Relaxed structures from a DFT study of an adlayer of CH3CH(CH2)CH3 on Al/Ru-terminated RuAl(110)

They can include metastable forms and reference structures, such as a clean host or a free molecule. Learned potentials proposed many of the starting structures, and made any amorphous part.

A slab (Al32C28H63Ru32), relaxed in rev-vdW-DF2 with the first 32 atoms held:
155
Lattice="10.3674 0 0 -3.4558 9.7744 0 0 0 25" pbc="T T F"
Ru 0.864 1.222 6
Al 3.456 1.222 6
Ru 6.048 1.222 6
Al 8.639 1.222 6
Al 0 3.665 6
Ru 2.592 3.665 6
Al 5.184 3.665 6
Ru 7.776 3.665 6
Ru -0.864 6.109 6
Al 1.728 6.109 6
Ru 4.32 6.109 6
Al 6.912 6.109 6
Al -1.728 8.553 6
Ru 0.864 8.553 6
Al 3.456 8.553 6
Ru 6.048 8.553 6
Al 0 0 8.116
Ru 2.592 0 8.116
Al 5.184 0 8.116
Ru 7.776 0 8.116
Ru -0.864 2.444 8.116
Al 1.728 2.444 8.116
Ru 4.32 2.444 8.116
Al 6.912 2.444 8.116
Al -1.728 4.887 8.116
Ru 0.864 4.887 8.116
Al 3.456 4.887 8.116
Ru 6.048 4.887 8.116
Ru -2.592 7.331 8.116
Al 0 7.331 8.116
Ru 2.592 7.331 8.116
Al 5.184 7.331 8.116
Al 1.739 6.154 10.146
Ru 6.021 1.249 10.245
Al 8.62 1.178 10.196
Ru 7.799 3.64 10.204
Al 0.04 3.684 10.198
Al 6.87 6.039 10.191
Ru -0.896 6.113 10.158
Ru 4.317 6.124 10.226
Ru 6.055 8.511 10.22
Al -1.722 8.592 10.22
Ru 0.849 8.583 10.195
Ru 0.892 1.244 10.261
Ru 2.614 3.655 10.27
Al 5.188 3.673 10.293
Al 3.43 8.565 10.272
Al 3.45 1.247 10.365
Al -0.076 7.327 12.135
Ru -0.805 2.373 12.231
Al 6.857 2.548 12.242
Al -1.61 4.791 12.193
Al 3.643 4.864 12.239
Ru 0.976 5.008 12.222
Ru 7.695 7.212 12.233
Al 5.158 0.005 12.256
Al 5.037 7.366 12.308
Al 6.921 9.674 12.284
Ru 7.827 0.018 12.35
Al 1.845 2.51 12.519
Ru 2.474 7.353 12.535
Ru -0.941 9.676 12.575
Ru 4.423 2.437 12.765
Ru 6.18 5.145 12.906
H 8.537 1.964 13.889
H 0.039 2.155 13.989
H 0.559 4.797 13.952
H 7.825 6.669 14.139
H -0.396 8.634 14.234
H 7.513 3.148 14.325
C 5.225 9.387 14.273
H 4.13 9.635 14.411
C 7.284 4.198 14.515
H -0.995 4.421 14.518
H 2.272 5.484 14.451
C 9.447 1.93 14.55
C 2.493 2.788 14.58
H -0.766 6.684 14.585
C 2.016 8.096 14.61
H 5.37 8.351 14.584
H 1.638 9.126 14.575
H 6.285 1.351 14.704
H 3.514 3.208 14.697
H 4.439 6.66 14.694
H 1.107 7.483 14.706
H -2.136 8.565 14.688
C -1.26 9.209 14.703
C 5.292 1.805 14.832
C 1.341 4.997 14.762
H 4.568 0.985 14.868
H 4.51 4.944 14.941
C 5.143 5.845 14.901
C -1.762 6.349 14.886
H 2.525 1.767 14.957
H 0.178 0.217 15.127
C 9.5 0.554 15.146
C 8.548 4.857 15.103
H 6.483 4.131 15.228
H 9.325 2.715 15.284
H 0.589 3.167 15.447
C 1.555 3.667 15.432
H 0.804 5.717 15.382
H 3.904 8.06 15.665
H -2.033 6.893 15.783
C 2.842 8.002 15.918
H 6.741 8.03 15.875
H 4.961 3.605 15.986
H 3.556 0.258 16.12
C 5.266 2.574 16.204
H 6.811 5.52 16.196
C -0.842 9.481 16.159
H 7.462 2.634 16.312
H 3.081 5.871 16.318
C 5.87 6.044 16.274
H 6.062 0.336 16.384
H 1.211 1.365 16.543
H 0.094 7.509 16.523
H 7.935 0.729 16.608
C 9.016 0.675 16.599
C -1.449 4.654 16.599
C 6.206 7.47 16.644
H -0.567 5.268 16.821
C 2.631 6.758 16.753
H 3.27 2.048 16.916
H -1.207 3.624 16.887
C 1.861 3.853 16.937
H 1.569 6.574 16.928
H 5.283 7.996 16.892
C 2.58 9.148 16.883
C 1.615 0.473 17.022
C 6.596 2.631 16.964
C -0.564 8.226 17.015
H 9.406 1.595 17.058
H 2.884 4.159 17.145
C 4.285 2.091 17.275
H 1.2 4.624 17.349
H 8.128 4.998 17.277
H -1.492 7.717 17.301
H -2.674 9.592 17.282
H 5.854 9.634 17.253
H 1.606 9.03 17.36
H 1.658 2.943 17.508
H 4.643 4.617 17.52
H 6.635 3.527 17.588
C 5.273 5.502 17.606
H 6.824 7.474 17.559
H 4.566 1.115 17.68
H 6.687 1.784 17.656
H 3.329 9.141 17.691
H 3.063 6.909 17.75
H 2.089 0.762 17.973
H -0.093 8.536 17.961
H 4.313 2.791 18.128
H 4.695 6.269 18.129
H 6.108 5.254 18.282

A slab (Al32C28H63Ru32), relaxed in rev-vdW-DF2 with the first 32 atoms held:
155
Lattice="10.3674 0 0 -3.4558 9.7744 0 0 0 25" pbc="T T F"
Ru 0.864 1.222 6
Al 3.456 1.222 6
Ru 6.048 1.222 6
Al 8.639 1.222 6
Al 0 3.665 6
Ru 2.592 3.665 6
Al 5.184 3.665 6
Ru 7.776 3.665 6
Ru -0.864 6.109 6
Al 1.728 6.109 6
Ru 4.32 6.109 6
Al 6.912 6.109 6
Al -1.728 8.553 6
Ru 0.864 8.553 6
Al 3.456 8.553 6
Ru 6.048 8.553 6
Al 0 0 8.116
Ru 2.592 0 8.116
Al 5.184 0 8.116
Ru 7.776 0 8.116
Ru -0.864 2.444 8.116
Al 1.728 2.444 8.116
Ru 4.32 2.444 8.116
Al 6.912 2.444 8.116
Al -1.728 4.887 8.116
Ru 0.864 4.887 8.116
Al 3.456 4.887 8.116
Ru 6.048 4.887 8.116
Ru -2.592 7.331 8.116
Al 0 7.331 8.116
Ru 2.592 7.331 8.116
Al 5.184 7.331 8.116
Al 8.605 1.164 10.195
Ru 7.769 3.629 10.191
Al 0.004 3.673 10.178
Al 6.861 6.034 10.232
Ru -0.901 6.118 10.16
Ru 4.314 6.126 10.209
Al 1.748 6.172 10.174
Ru 6.084 8.503 10.224
Al -1.711 8.596 10.228
Ru 0.861 8.601 10.181
Al 3.45 8.568 10.24
Ru 0.879 1.239 10.253
Ru 6.011 1.256 10.252
Ru 2.578 3.659 10.272
Al 5.173 3.69 10.335
Al 3.434 1.252 10.364
Al 0.024 7.351 12.113
Ru -0.8 2.345 12.208
Al -1.671 4.75 12.175
Al 3.556 4.919 12.222
Ru 0.931 4.972 12.199
Al 5.123 0.035 12.277
Al 6.894 2.517 12.284
Ru 7.804 7.219 12.252
Al 5.13 7.324 12.277
Al 6.907 9.683 12.282
Ru 4.355 9.754 12.354
Al 1.791 2.483 12.54
Ru 2.555 7.456 12.507
Ru -0.959 9.696 12.59
Ru 4.388 2.46 12.676
Ru 6.092 5.039 12.738
H -1.439 6.634 13.743
H 0.397 5.231 13.868
H 9.188 2.524 13.982
C 5.412 9.331 14.211
H 7.56 3.09 14.291
H -0.589 8.636 14.304
H 6.5 9.125 14.302
C 7.257 4.146 14.377
H 2.167 5.747 14.391
H -1.042 4.535 14.518
H 1.596 9.267 14.547
C 2.359 2.986 14.558
H 4.295 6.713 14.641
H 7.293 6.733 14.581
C 1.942 8.225 14.576
H 4.973 8.4 14.579
H 5.958 1.203 14.681
H 0.19 1.469 14.691
H 3.371 3.378 14.739
C 1.232 5.253 14.671
C -2.037 6.402 14.685
H 1.002 7.663 14.661
C -1.377 9.329 14.74
H 4.212 1.179 14.822
C 5.081 1.846 14.789
C 9.533 1.839 14.822
H 4.331 4.986 14.836
C 4.977 5.875 14.84
H -2.315 8.772 14.759
H 7.549 1.064 14.974
H 2.34 1.976 14.977
H 6.39 4.094 15.015
C 8.421 4.927 15.013
C 8.58 0.725 15.141
H 0.383 3.456 15.143
C 1.36 3.893 15.289
H 0.706 5.953 15.329
H -1.531 7.024 15.415
H -0.845 2.55 15.651
H 3.794 8.208 15.729
H 4.938 3.684 15.914
H 6.709 7.943 15.931
C 2.72 8.106 15.921
C 5.179 2.64 16.139
H 6.574 5.362 16.123
H 3.458 0.323 16.173
H 7.388 2.639 16.21
C 5.695 5.987 16.222
C -0.951 9.566 16.202
H 2.945 5.954 16.273
H 5.928 0.417 16.442
C -1.636 4.807 16.529
H 0 7.595 16.504
C 8.764 0.471 16.645
H 0.987 1.343 16.619
H -0.772 5.443 16.748
C 2.518 6.842 16.73
C 6.17 7.354 16.673
C 1.542 3.965 16.82
H 6.246 9.739 16.816
H 3.163 2.256 16.887
C 6.528 2.625 16.871
H 8.983 3.793 16.857
H 1.46 6.664 16.935
C 2.341 9.215 16.888
H 5.312 7.931 17.017
C -0.713 8.262 16.992
C 1.545 0.552 17.119
H 2.564 4.196 17.121
H 4.514 9.65 17.081
H 8.804 1.42 17.197
C 4.187 2.235 17.236
H 7.922 5.162 17.179
H -1.654 7.725 17.153
H 1.307 9.107 17.201
H 1.26 3.024 17.301
H 0.9 4.738 17.253
H 4.27 4.694 17.391
H 6.613 1.754 17.527
H 6.6 3.496 17.527
C 5.035 5.454 17.529
H 4.407 1.244 17.642
H 6.828 7.233 17.551
H -2.626 9.631 17.57
H 2.978 6.975 17.715
H 2.938 9.156 17.813
H 2.099 0.988 17.962
H -0.322 8.502 17.996
H 4.274 2.931 18.084
H 4.589 6.267 18.11
H 5.819 5.032 18.175

A slab (Al32C32H72Ru32), relaxed in rev-vdW-DF2 with the first 32 atoms held:
168
Lattice="10.3674 0 0 -3.4558 9.7744 0 0 0 25" pbc="T T F"
Ru 0.864 1.222 6
Al 3.456 1.222 6
Ru 6.048 1.222 6
Al 8.639 1.222 6
Al 0 3.665 6
Ru 2.592 3.665 6
Al 5.184 3.665 6
Ru 7.776 3.665 6
Ru -0.864 6.109 6
Al 1.728 6.109 6
Ru 4.32 6.109 6
Al 6.912 6.109 6
Al -1.728 8.553 6
Ru 0.864 8.553 6
Al 3.456 8.553 6
Ru 6.048 8.553 6
Al 0 0 8.116
Ru 2.592 0 8.116
Al 5.184 0 8.116
Ru 7.776 0 8.116
Ru -0.864 2.444 8.116
Al 1.728 2.444 8.116
Ru 4.32 2.444 8.116
Al 6.912 2.444 8.116
Al -1.728 4.887 8.116
Ru 0.864 4.887 8.116
Al 3.456 4.887 8.116
Ru 6.048 4.887 8.116
Ru -2.592 7.331 8.116
Al 0 7.331 8.116
Ru 2.592 7.331 8.116
Al 5.184 7.331 8.116
Ru 0.869 1.217 10.185
Al 3.465 1.227 10.231
Ru 2.584 3.667 10.191
Al 5.195 3.654 10.196
Ru 7.778 3.665 10.202
Ru -0.872 6.115 10.238
Al 1.735 6.132 10.194
Ru 4.331 6.098 10.2
Al 6.918 6.111 10.23
Ru 0.854 8.549 10.218
Ru 6.029 8.543 10.212
Al -1.736 8.555 10.197
Ru 6.043 1.212 10.258
Al 8.636 1.218 10.278
Al -0.006 3.663 10.256
Al 3.447 8.54 10.299
Al 10.33 0.022 12.194
Al 6.987 2.429 12.216
Al 1.696 2.474 12.175
Al -1.652 4.814 12.21
Al 3.472 4.871 12.17
Al 0.002 7.347 12.236
Al 5.123 7.326 12.229
Al 1.788 9.66 12.22
Ru 0.979 4.986 12.406
Ru -0.803 2.44 12.499
Ru 5.986 4.796 12.54
Ru -0.954 9.711 12.536
Ru 4.414 9.728 12.497
Ru 4.223 2.375 12.607
Ru 7.687 7.264 12.582
Ru 2.564 7.199 12.685
H 6.944 4.953 13.924
H 3.399 0.163 13.972
H 7.666 0.776 14.244
H 6.091 1.944 14.23
H 4.036 3.293 14.238
H -1.087 5.087 14.217
C 6.858 6.131 14.21
H -0.698 6.801 14.169
H -2.872 8.161 14.198
H 5.615 0.157 14.289
C 3.335 1.314 14.272
C 4.884 4.069 14.309
C -2.002 8.918 14.276
H 2.037 3.863 14.424
H 0.755 1.997 14.54
H 0.789 7.664 14.508
H 0.874 0.025 14.591
H 9.762 0.923 14.646
H 2.345 1.673 14.582
H 7.633 2.716 14.578
H 0.314 3.893 14.566
H 4.297 4.95 14.604
H 5.876 6.478 14.553
H 3.702 8.784 14.582
C -0.327 1.969 14.733
C 1.187 4.509 14.688
H 2.861 5.889 14.719
H 4.272 6.934 14.697
C 4.449 9.552 14.703
C 3.184 6.92 14.852
C 6.657 2.475 15.014
C -0.167 7.361 14.954
H 8.376 3.926 15.165
C -1.58 4.923 15.182
C 5.223 0.083 15.308
C -1.039 8.501 15.433
H 1.363 8.865 15.413
C 5.844 3.659 15.469
H 6.509 4.497 15.534
C 7.776 5.967 15.471
H -2.1 6.919 15.486
H -0.407 9.361 15.532
C 4.22 1.145 15.567
H 4.713 2.096 15.586
H 0.07 6.618 15.706
H 6.829 1.763 15.81
H -0.789 4.936 15.911
H 6.896 8.815 15.861
H 6.059 0.156 15.985
H 5.6 7.645 15.988
H 9.004 0.847 16.125
H 3.474 4.098 16.093
C 4.991 9.712 16.142
H 0.25 3.342 16.197
C 1.504 4.903 16.195
H 1.992 5.856 16.162
C -0.314 2.433 16.262
H 2.231 2.884 16.284
H 3.66 8.306 16.309
C 3.127 7.384 16.375
C 5.972 8.589 16.374
H 1.387 1.097 16.469
C 2.543 3.877 16.6
H 4.788 5.998 16.616
H 7.924 2.356 16.931
C 7.34 5.783 16.948
H 0.955 7.471 16.917
C -1.507 8.342 16.911
C 5.426 3.51 16.969
C 3.799 0.956 17.051
C 0.575 1.493 17.081
H -2.365 7.724 17.087
C 8.874 2.789 17.201
H 4.576 2.888 17.182
H 7.08 4.77 17.211
C 4.013 6.466 17.224
H 8.722 3.859 17.282
H 6.539 6.436 17.289
C 1.93 7.737 17.299
H 0.029 9.728 17.3
H 3.062 1.655 17.443
H 5.218 4.465 17.445
H -0.204 5.787 17.433
H 6.189 8.466 17.444
H -1.744 9.298 17.369
C 7.673 0.104 17.511
H 0.026 0.65 17.508
H 6.834 0.811 17.525
H 6.276 3.068 17.509
C 0.612 5.057 17.472
H -0.685 7.907 17.495
H 1.904 8.801 17.529
H 4.719 1.107 17.634
H 8.221 6.002 17.564
H 2.733 3.849 17.686
H 3.441 5.676 17.714
H 1.015 2.037 17.934
H 0.214 4.124 17.87
H 4.505 7.037 18.029
H 3.876 8.95 17.967
H 8.421 0.511 18.204
H 9.097 2.442 18.221
H 1.297 5.426 18.247
H 2.039 7.228 18.266

A slab (Al32C32H72Ru32), relaxed in rev-vdW-DF2 with the first 32 atoms held:
168
Lattice="10.3674 0 0 -3.4558 9.7744 0 0 0 25" pbc="T T F"
Ru 0.864 1.222 6
Al 3.456 1.222 6
Ru 6.048 1.222 6
Al 8.639 1.222 6
Al 0 3.665 6
Ru 2.592 3.665 6
Al 5.184 3.665 6
Ru 7.776 3.665 6
Ru -0.864 6.109 6
Al 1.728 6.109 6
Ru 4.32 6.109 6
Al 6.912 6.109 6
Al -1.728 8.553 6
Ru 0.864 8.553 6
Al 3.456 8.553 6
Ru 6.048 8.553 6
Al 0 0 8.116
Ru 2.592 0 8.116
Al 5.184 0 8.116
Ru 7.776 0 8.116
Ru -0.864 2.444 8.116
Al 1.728 2.444 8.116
Ru 4.32 2.444 8.116
Al 6.912 2.444 8.116
Al -1.728 4.887 8.116
Ru 0.864 4.887 8.116
Al 3.456 4.887 8.116
Ru 6.048 4.887 8.116
Ru -2.592 7.331 8.116
Al 0 7.331 8.116
Ru 2.592 7.331 8.116
Al 5.184 7.331 8.116
Ru 0.859 1.214 10.176
Al 3.458 1.215 10.22
Ru 6.035 1.231 10.243
Ru 2.596 3.658 10.187
Al 5.194 3.676 10.21
Ru 7.772 3.663 10.215
Ru 4.313 6.122 10.174
Al 6.919 6.112 10.219
Ru 0.867 8.546 10.208
Al -1.716 8.55 10.2
Ru 6.047 8.554 10.198
Al 8.629 1.217 10.274
Al -0.004 3.667 10.273
Ru -0.864 6.104 10.262
Al 1.719 6.109 10.267
Al 3.457 8.566 10.284
Al 3.431 4.917 12.141
Al 10.346 0.025 12.201
Al 1.694 2.435 12.153
Al 6.972 2.413 12.236
Al 0.064 7.321 12.25
Al 5.136 7.348 12.184
Al 1.786 9.695 12.202
Al 8.654 4.809 12.255
Ru -0.834 2.43 12.496
Ru 5.954 4.801 12.539
Ru 0.922 4.896 12.493
Ru 7.675 7.24 12.501
Ru 2.628 7.298 12.535
Ru -0.937 9.718 12.529
Ru 4.427 9.738 12.494
Ru 4.244 2.389 12.577
H 3.422 0.136 13.942
H 1.786 4.289 14.105
H -0.843 6.979 14.109
H 5.647 0.197 14.243
C 3.337 1.311 14.222
H 4.029 3.189 14.191
H -1.24 5.408 14.21
H 5.8 5.65 14.178
H -2.827 8.292 14.191
H 7.654 0.735 14.281
H 6.198 1.914 14.27
C 4.875 3.983 14.265
C 6.585 6.458 14.254
C -2.022 9.056 14.332
H 2.353 1.676 14.544
H 5.934 7.313 14.503
H 0.871 0.171 14.645
H 0.666 2.08 14.632
H 0.055 3.947 14.558
C 0.834 4.692 14.635
H 4.23 4.823 14.574
H 4.192 6.845 14.629
H 0.727 7.568 14.624
H 3.754 8.725 14.561
H 9.689 0.972 14.693
H 8.014 4.162 14.668
H 2.81 5.809 14.694
C 4.464 9.52 14.734
C -0.425 2.024 14.781
H 7.699 2.671 14.777
C 3.103 6.85 14.764
C 8.487 5.069 15.023
C -0.295 7.391 14.974
C 6.678 2.45 15.1
C 5.217 0.067 15.24
H 1.349 8.846 15.265
C 7.535 6.139 15.435
C 4.225 1.136 15.511
H 4.742 2.071 15.52
C 5.818 3.638 15.451
H 6.462 4.497 15.481
H -2.268 7.051 15.491
C -1.067 8.589 15.466
H -0.371 9.394 15.56
H -0.248 6.579 15.686
H -1.209 4.816 15.833
H 6.039 0.096 15.935
H 6.761 1.758 15.929
H 3.231 4.066 15.876
H 6.847 8.81 15.893
H 1.944 2.883 16.021
C 1.292 4.954 16.095
H 1.84 5.873 16.065
H 8.888 0.878 16.203
H -0.002 3.45 16.233
H 3.62 8.24 16.226
C 4.939 9.706 16.201
C -0.519 2.515 16.296
C 3.058 7.334 16.288
H 5.561 7.675 16.273
C 2.297 3.848 16.383
H 4.728 5.979 16.528
C 5.964 8.654 16.499
H 1.162 1.176 16.652
H 8.025 3.673 16.747
H 0.887 7.437 16.823
C 5.297 3.535 16.918
C 7.197 5.898 16.944
C -1.521 8.441 16.948
C 3.765 1.001 16.985
H 4.361 3.023 17.044
C 3.913 6.387 17.128
H -2.311 7.743 17.147
C 0.359 1.65 17.218
C 8.621 2.87 17.154
H 6.823 4.918 17.188
C 1.86 7.716 17.201
H 2.953 1.663 17.287
H 0.053 9.771 17.284
H 7.954 2.052 17.376
H 5.155 4.498 17.395
C 0.45 5.124 17.395
H -0.355 5.864 17.354
H 6.528 6.616 17.41
H 1.829 8.783 17.404
H -1.841 9.388 17.379
C 7.564 0.004 17.545
H 6.045 2.994 17.515
H 2.501 3.754 17.461
H 3.335 5.557 17.538
H 8.152 5.956 17.48
H -0.66 8.098 17.539
H 6.664 0.632 17.553
H 4.635 1.257 17.604
H 6.254 8.665 17.56
H -0.201 0.863 17.732
H 0.037 4.212 17.816
H 0.814 2.27 18.009
H 4.354 6.911 17.994
H 3.838 8.807 17.959
H 8.982 3.212 18.138
H 1.159 5.489 18.149
H 1.97 7.234 18.183
H 8.254 0.443 18.28
